Simulation summary

| compound | system | functional | remark | result |
|---|---|---|---|---|
| F⁻-induced Si–C bond scission in SiF3–CH3 (low-k SiCOH cluster model) in aqueous solution | 1 further explicit water, etchant at 1 mol/L, associative path | r²SCAN-D4/SMD//B3LYP-D4 | this method missed its lab check; the change with temperature is unreliable; with so few waters the separated reactants lie too high, so the etchant seems too reactive | common logarithm of the transition-state theory (TST) rate per bond per second in 1 molar etchant at 80 °C -4.5 |
| F⁻-mediated splitting of Si(OSiH3)2F-OSiH3 (SiO2 model cluster) at its Si–O bond under aqueous conditions | 3 added explicit waters, c(etchant) = 1 mol/L, along the associative path | LC-ωPBE-D3(BJ)/SMD//B3LYP-D4 | this method missed its lab check; the change with temperature is unreliable | common logarithm of the transition-state theory (TST) rate per bond per second in 1 molar etchant at 80 °C -1.4 |
| HBr attack on a Zr(OH)3-OZr(OH)3 cluster representing ZrO2 with Zr–O bond rupture in aqueous medium | 3 additional explicit water molecules, 1 M preassociated etchant, incoming ligand binds to the metal first | PBE0-D3(BJ)/SMD//B3LYP-D4 | this method missed its lab check; the change with temperature is unreliable; the metal has fewer neighbors than in many solids, so may react far more easily than its film; the metal may hold too few waters; ωB97M-V's barriers on metals are below measured ones; forms with a further bridge, which can be much lower, were left out | log₁₀(k_TST/s⁻¹) per bond (80 °C, [preassociated etchant] = 1 M) 6.2 |
| reaction [In(OH)3–OSi(OH)3]⁻(aq) + H3PO4(aq) (In–O cleavage, In silicate cluster model) | extra explicit waters: 3, etchant: 1 M, path: new group binds to the metal first | LC-ωPBE-D3(BJ)/SMD//B3LYP-D4 | this method missed its lab check; the change with temperature is unreliable; the metal has fewer neighbors than in many solids, so may react far more easily than its film; the metal may hold too few waters; ωB97M-V's barriers on metals are below measured ones; forms with a further bridge, which can be much lower, were left out | common logarithm of the transition-state theory (TST) rate per bond per second in 1 molar etchant at 80 °C 7.4; common logarithm of the transition-state theory (TST) rate per bond per second in 1 molar etchant at 160 °C 8.3 |